Simulation summary

WC gives NiFe₂ [P3̄m1] an electronic density of states near the Fermi level (within about 0.2 eV) of 1.321 states/eV per atom, a spin polarization around the Fermi energy of -72.88 % and a maximum atom-resolved spin moment of 2.639 Bohr magnetons. DFT-PBEsol predicts that PdNiRu₂Si₂ [P4/mmm] has an electronic density of states near the Fermi level (within about 0.2 eV) of 0.821 states/eV per atom, an isotropic shear modulus μ (Hill approximation) of 90.97 GPa, a Hill-averaged Young's modulus of 240.6 GPa, a c11 of 321.4 GPa, a c12 of 180.5 GPa and a c13 of 171.1 GPa. DFT-r2SCAN gives PtHg5 [P-62m] (remark: doubtful: it relaxed to a cell whose proportions differ from the given one's by over 8%) an electronic density of states near the Fermi level (within about 0.2 eV) of 0.360 states/eV per atom. DFT-r2SCAN predicts that AgPt₈ [I4/mmm] (lattice fixed to that of Fe₈Ag) has an electronic density of states near the Fermi level (within about 0.2 eV) of 0.622 states/eV per atom. TM gives AuIn2 [Fm-3m] (+3% biaxial strain in the (110) plane) an electronic density of states near the Fermi level (within about 0.2 eV) of 0.351 states/eV per atom, a Fermi velocity averaged over the Fermi surface of 11.21 10⁵ m/s, a strain energy of 11.58 meV per atom and an average in-plane stress (σ_xx + σ_yy)/2 (tensile > 0) of 2.742 GPa. rVV10 predicts that MnCoPd2 [C2/m] has an electronic density of states near the Fermi level (within about 0.2 eV) of 1.002 states/eV per atom, a Fermi velocity averaged over the Fermi surface of 2.827 10⁵ m/s, a spin polarization around the Fermi energy of -44.23 % and a maximum atom-resolved spin moment of 3.516 Bohr magnetons. DFT-r2SCAN gives Y₂Sb [P4/nmm] an electronic density of states near the Fermi level (within about 0.2 eV) of 0.740 states/eV per atom, an isotropic shear modulus μ (Hill approximation) of 40.36 GPa, a Hill-averaged Young's modulus of 100.4 GPa, a c11 of 105.1 GPa, a c12 of 44.87 GPa and a c13 of 34.61 GPa. WC predicts that WMn2 [Fd-3m] has an electronic density of states near the Fermi level (within about 0.2 eV) of 1.186 states/eV per atom. r²SCAN-L predicts that W₅Ti₄ [I4/mmm] has an electronic density of states near the Fermi level (within about 0.2 eV) of 1.253 states/eV per atom. BEEF-vdW predicts that Ti2Se3 [R-3m] (+1% uniaxial strain along [11-20]) has an electronic density of states near the Fermi level (within about 0.2 eV) of 1.011 states/eV per atom, a strain energy of 0.288 meV per atom and an applied uniaxial stress (σ > 0 for tension) of 0.813 GPa. OFR2 predicts that Bi₃Te₂S₂ [C2/m] has an electronic density of states near the Fermi level (within about 0.2 eV) of 0.408 states/eV per atom. DFT-r2SCAN gives Ta4Pd3Au [Pm] an electronic density of states near the Fermi level (within about 0.2 eV) of 0.656 states/eV per atom. DFT-r2SCAN gives Sn₂Cd₃S₃Te₂ [R3m] an electronic density of states near the Fermi level (within about 0.2 eV) of 0.070 states/eV per atom. DFT-HSE06 predicts that MoPtGa [Cmmm] (+1% uniaxial strain along [100]) (remark: doubtful: it relaxed to a cell whose proportions differ from the given one's by over 8%) has an electronic density of states near the Fermi level (within about 0.2 eV) of 0.266 states/eV per atom, a strain energy of 0.216 meV per atom and an applied uniaxial stress (σ > 0 for tension) of 0.395 GPa. DFT-r2SCAN gives AlCu₂Co₂Ir [Imm2] (remark: doubtful: the average over energy may be far from the value at the Fermi level itself, and can even change the other way) an electronic density of states near the Fermi level (within about 0.2 eV) of 0.701 states/eV per atom. OFR2 predicts that SnSc₂ [P4/nmm] has an electronic density of states near the Fermi level (within about 0.2 eV) of 0.696 states/eV per atom. DFT (LDA) gives Fe₃CrSe₄ [P4̄3m] (remark: doubtful) an electronic density of states near the Fermi level (within about 0.2 eV) of 1.189 states/eV per atom, a spin polarization around the Fermi energy of -73.61 % and a maximum atom-resolved spin moment of 2.625 Bohr magnetons. AM05 gives SnTl₄Ca₅ [P4/mmm] an electronic density of states near the Fermi level (within about 0.2 eV) of 0.522 states/eV per atom. DFT (LDA) gives NiSi2 [Fm-3m] an electronic density of states near the Fermi level (within about 0.2 eV) of 0.289 states/eV per atom, a Fermi velocity averaged over the Fermi surface of 6.727 10⁵ m/s, an isotropic shear modulus μ (Hill approximation) of 54.98 GPa, a Hill-averaged Young's modulus of 148.4 GPa, a c11 of 207.5 GPa and a c12 of 143.2 GPa. DFT-PBEsol predicts that SnIn₄Ni₃ [P4mm] (uniaxial strain ε = +1.5% along [110]) (remark: doubtful) has an electronic density of states near the Fermi level (within about 0.2 eV) of 0.479 states/eV per atom. rev-vdW-DF2 predicts that 1T-VS2 [P-3m1] (-1.5% biaxial strain in the (10-10) plane) has an electronic density of states near the Fermi level (within about 0.2 eV) of 0.707 states/eV per atom, a Fermi velocity averaged over the Fermi surface of 3.286 10⁵ m/s, a strain energy of 3.372 meV per atom and an average in-plane stress (σ_xx + σ_yy)/2 (tensile > 0) of -2.073 GPa. HISS gives iridium(IV) oxide [P4₂/mnm] (+4.5% shear deformation between [110] and [001]) an electronic density of states near the Fermi level (within about 0.2 eV) of 0.340 states/eV per atom, a strain energy of 8.166 meV per atom and a shear stress component of 5.152 GPa. DFT-PBEsol predicts that NbTi [Pmm2] has an electronic density of states near the Fermi level (within about 0.2 eV) of 1.791 states/eV per atom. r²SCAN+rVV10 predicts that Co₂Y₂LaB₂O₃ [I4/mmm] has an electronic density of states near the Fermi level (within about 0.2 eV) of 0.287 states/eV per atom. DFT-PBEsol gives AlPd₂Ti [P6₃/mmc] an electronic density of states near the Fermi level (within about 0.2 eV) of 0.729 states/eV per atom. r²SCAN+rVV10 predicts that Rh7Ag [Fm-3m] (+2.4% biaxial strain in the (001) plane) has an electronic density of states near the Fermi level (within about 0.2 eV) of 1.481 states/eV per atom, a strain energy of 16.45 meV per atom and an average in-plane stress (σ_xx + σ_yy)/2 (tensile > 0) of 7.567 GPa. TM gives Co₂BaSi [Pmmn] an electronic density of states near the Fermi level (within about 0.2 eV) of 0.584 states/eV per atom, a spin polarization around the Fermi energy of -6.94 % and a maximum atom-resolved spin moment of 1.463 Bohr magnetons. DFT-PBEsol predicts that Ti3Te4 [C2/m] has an electronic density of states near the Fermi level (within about 0.2 eV) of 0.812 states/eV per atom. DFT-r2SCAN gives PtPd₃CoMn₅ [P4mm] an electronic density of states near the Fermi level (within about 0.2 eV) of 0.250 states/eV per atom, a spin polarization around the Fermi energy of 0.23 % and a maximum atom-resolved spin moment of 4.221 Bohr magnetons. DFT (LDA) gives TiPt2Se3Te3 [P31m] (+2.4% biaxial strain in the (0001) plane) an electronic density of states near the Fermi level (within about 0.2 eV) of 0.210 states/eV per atom. AM05 predicts that Ag₃PtSc₄ [P4/mmm] has an electronic density of states near the Fermi level (within about 0.2 eV) of 0.813 states/eV per atom. r²SCAN-L predicts that PtCoMnHf [Pmmm] (-0.5% equibiaxial strain in (001)) has an electronic density of states near the Fermi level (within about 0.2 eV) of 0.473 states/eV per atom, a Fermi velocity averaged over the Fermi surface of 4.013 10⁵ m/s, a spin polarization around the Fermi energy of -77.14 % and a maximum atom-resolved spin moment of 3.281 Bohr magnetons.